DFT results

With ωB97M-V/SMD//B3LYP-D4, we obtain for the aqueous cleavage of the Hf-N bond of Hf(OH)3-NH2 (a cluster model of the oxidised surface of a nitride of Hf) by HF2⁻ (3 further explicit waters, etchant at 1 mol/L, a path on which the metal first binds the new group) (remark: this method missed its lab check; the metal has fewer neighbors than in many solids, so may react far more easily than its film; the metal may hold too few waters; ωB97M-V's barriers on metals are below measured ones) a Gibbs energy barrier at 25 °C (largest rise from the reactants or any minimum reached first) of 53.0 kJ/mol and a log10 of the Eyring rate per bond in s⁻¹ (25 °C, 1 mol/L of etchant) of 3.5. Calculations on the reaction O-H* + Ir(acac)3 → O-Ir(acac)2* + Hacac (Ir(acac)3 = tris(acetylacetonato)iridium) at a full inhibitor layer of (dimethylamino)trimethylsilane (bound by SiMe3(NMe2) + H* → SiC3H9* + C2H7N; 2.8 per nm²), less one molecule per cell, on amorphous SiO2 with 4.1 OH per nm² (1.45 nm² cell, gas at 10 Pa) with transition-state theory on rev-vdW-DF2//r²SCAN+rVV10 (remark: not checked against measurements; from a constrained structure, not a true saddle; one patch of a glass that a learned potential made; the slab has a lower form; the top may be a constrained point on the way into the layer; with estimated vibrations) yield a log10 of the net rate per site in s⁻¹, ignoring competing reactions (150 °C) of -23.6, a log10 of the net rate per site in s⁻¹, ignoring competing reactions (250 °C) of -20.0 and a log10 of the net rate per site in s⁻¹, ignoring competing reactions (350 °C) of -17.5.